Computed values

Within r²SCAN, Os2TiSi (space group Fm-3m) is found to have a net spin moment of 0.00 μB per atom.
Within r²SCAN, SrLaGaSnO<sub>6</sub> (space group Pc, #7) is found to have a net spin moment of 0.00 μB per atom.
Within r²SCAN, NaPd3Hg5 (space group P6/mmm) is found to have a net spin moment of 0.00 μB per atom.
Bi4Te (space group P-3m1) was studied in PBEsol, where its net spin moment equals 0.00 μB per atom.
Ti<sub>2</sub>Be<sub>3</sub>Si (space group R-3m, #166) was studied in r²SCAN, where its net spin moment equals 0.00 μB per atom.
CClF<sub>3</sub> (space group R3m, #160) was studied in r2SCAN+rVV10, where its net spin moment equals 0.00 μB per atom.
NiGeTe (space group Pbca) was studied in r²SCAN, where its net spin moment equals 0.00 μB per atom.
Within PBEsol, PaSn<sub>4</sub> (space group I4/m, #87) is found to have a net spin moment of 0.00 μB per atom.
Within r²SCAN, V<sub>4</sub>CrC<sub>4</sub> (space group I4/m, #87) is found to have a net spin moment of 0.00 μB per atom.
Within r2SCAN+U, VMo3O11F (space group P1) is found to have a net spin moment of 0.00 μB per atom.
Within r²SCAN, TlPb<sub>6</sub>BiNiSi<sub>6</sub>O<sub>21</sub> (space group P-1, #2) (remark: the magnetic order is undecided) is found to have a net spin moment of 0.00 μB per atom.
TlLaHg6Ti8O24 (space group Pm-3) was studied in r2SCAN+rVV10, where its net spin moment equals 0.00 μB per atom.